Q: What does HISS give for Ag₂NiGeSe₄ (Pmn2₁) (remark: doubtful: it relaxed to a cell whose proportions differ from the given one's by over 8%)?
A: The calculated lowest direct band-gap energy E_dir is 1.156 eV.

Q: What does DD-r2SCANH give for Ca2AlTaO6 (Fm-3m)?
A: The calculated lowest direct band-gap energy E_dir is 6.095 eV and the median optical excitation energy is 11.29 eV.

Task: estimate the evGW@r2SCAN result for HgGaCl₄ (P1̄) (uniaxial strain ∥ [100]: +2.4%).
Answer: calculated lowest direct band-gap energy E_dir 6.072 eV

Q: What does MN12-SX give for Mg₄Cd₄Te₃SSe₄ (P1)?
A: The calculated lowest direct band-gap energy E_dir is 0.964 eV.